HgZnSSe [P3m1], arsenic incorporated on the selenium sublattice (As(Se)) (site 2 of 3), 1 in 9 by DFT (PBEsol) → lattice parameter along the a axis 4.030 angstrom, lattice constant c 20.28 angstrom, average distance from the impurity site to the 4 nearest atoms 2.400 angstrom, volume change per atom -0.276 %